A defect pair of C replacing P and Cd replacing In (C$_{P}$–Cd$_{In}$) in InP (charge -1, spin 1/2, about C3v symmetry, nucleus: Cd with 3 P at 2.56 Å and 1 C at 2.67 Å, part of the defect, 2.67 Å from the atom with the most spin) was studied in PBEsol on HSE06 geometries, where its Voronoi atomic spin population ρ equals 0.049 electrons.
Within r2SCAN on r2SCAN+rVV10 geometries, a C atom (bonded to O and 2 C, and to Pd of the surface; C-O 1.34 Å, C-C 1.43 to 1.49 Å, C-surface Pd 2.23 Å) of intact adsorbed acetylacetone (enol) on adsorbate-free Pd(111) (θ = 0.95 nm⁻²) is found to have a C Bader charge (ground state) of 0.56 e, a Q$_{Bader}$ of C (final state, incl. core-hole charge) of -0.54 e and an adsorbate Bader electron gain in the core-hole state (overstates charge transfer) of 0.90.
Within rev-vdW-DF2//r2SCAN+rVV10, the removal of one surface atom as SiF4(g) on α-quartz SiO$_2$(0001) after exchange of 3.5 O/nm² for F at a F:O ratio of 2:1, starting from the bare siloxane termination (1.44 nm² surface cell) (remark: not checked against measurements; a rebuilt layer, which a real surface needn't reach; an upper bound) is found to have a removal energy of the most easily removed site found, with surface species providing any ligands of 3.93 eV.
gaseous Si(vinyl)F3 (name: trifluoro(vinyl)silane) was studied in binary-encounter-Bethe (BEB) theory on G0W0 levels//ωB97X-D3(BJ) (remark: not checked against measurements), where its k$_{iz}$ (Maxwellian, T$_e$ = 2 eV) equals 7.6e-17 m³/s, its k$_{iz}$ (Maxwellian, T$_e$ = 3 eV) equals 8.6e-16 m³/s, its k$_{iz}$ (Maxwellian, T$_e$ = 5 eV) equals 7.7e-15 m³/s and its k$_{iz}$ (Maxwellian, T$_e$ = 10 eV) equals 5.2e-14 m³/s.